Simulation summary

We ran ωB97M-V/SMD//B3LYP-D4 with 12 explicit outer waters on the aqueous [Zn(C6H4O2)(H2O)4] complex (octahedral, singlet, ligand bound by 2 phenolic O; ligand, in any protonation state: catecholate) and found that its net IAO charge on the outer-sphere waters is -0.04 e.
We ran HSE06 ΔSCF on r2SCAN+rVV10 geometries on a C atom (in CHF2; bonded to H and 2 F, and to O of the surface) of reacted CF2 (turned into CHF2 (with H from the slab, on O)) on OH- and H-passivated Si(100)-2×1 (one of each per dimer, OH lining one side of the row and H the other) (coverage 0.85 × 10¹⁴ cm⁻²) (remark: not checked against measurements; other products may be lower; less sure, as electrons probably drifted into a level that the hole pulls down) and found that its ΔBE(C 1s) vs. gas-phase CF2 (reference C bonded to 2 F) is -3.00 eV.
When B on Si's site next to a vacancy of O in α-quartz SiO2 (P3221) (net spin 0 μB at charge +1 and 1 μB at charge 0, in a metastable form at charge +1) is calculated with DFT (r2SCAN) (remark: this method missed its lab check), the charge-state transition level (+1/0) referenced to the VBM is 2.71 eV and the charge-state transition level (+1/0) under the CBM is 3.89 eV.
When the aqueous cleavage of the Ga-O bond of Ga(OH)2(H2O)-OSn(OH)3 (a cluster model of an oxide of In, Ga, Zn or Sn, such as IGZO or ITO) by OH⁻ (3 more waters included explicitly, 1 mol dm⁻³ etchant, proceeds by hydrolysis) is calculated with LC-ωPBE-D3(BJ)/SMD//B3LYP-D4 (remark: this method missed its lab check; the change with temperature is unreliable; the metal has fewer neighbors than in many solids, so may react far more easily than its film; the metal may hold too few waters; ωB97M-V's barriers on metals are below measured ones; forms with a further bridge, which can be much lower, were left out), the common logarithm of the transition-state theory (TST) rate per bond per second in 1 molar etchant at 80 °C is 9.2.
When Ga on Al's site at the I2 stacking fault on (0001) in AlN (P63mc) (charge 0) is calculated with DFT (r2SCAN) (remark: not checked against measurements), the ΔE_seg (site adjacent to the fault plane, nearest position, negative = segregation favored) is -0.079 eV and the change in fault energy per 1% of sites, estimated for a dilute random solid solution is -2.2 mJ/m².
When an antiparallel bilayer of PtS2 on GaS in AbbA CbA stacking (sites lettered from the bottom, anions in capitals, strained to a common lattice) is calculated with DFT (LDA) (remark: not checked against measurements), the VB edge position relative to E_vac on the upper side is -6.069 eV and the CBM vs. vacuum (top surface) is -4.722 eV.
When C2H4/Rh(111) is calculated with detailed balance with unit sticking on r2SCAN+rVV10//rev-vdW-DF2 (remark: the same calculation in rev-vdW-DF2 missed its lab check on binding energies; the slab's lower magnetic state isn't used), the common logarithm of the desorption rate coefficient k_des in s⁻¹ at 200 °C is 0.7, the common logarithm of the desorption rate coefficient k_des in s⁻¹ at 300 °C is 3.3 and the common logarithm of the desorption rate coefficient k_des in s⁻¹ at 400 °C is 5.1.
When an isolated neutral B–Ge atom pair (lowest-energy state found, classical scattering from the repulsive branch, Ge incident on B at rest, as a function of laboratory energy) is calculated with scalar-relativistic r2SCAN (remark: not checked against measurements), the cross-section for nuclear stopping at an energy of 772 eV is 359 eV Å², the cross-section for nuclear stopping at an energy of 2316 eV is 576 eV Å², the cross-section for nuclear stopping at an energy of 7719 eV is 873 eV Å² and the cross-section for nuclear stopping at an energy of 23156 eV is 1040 eV Å².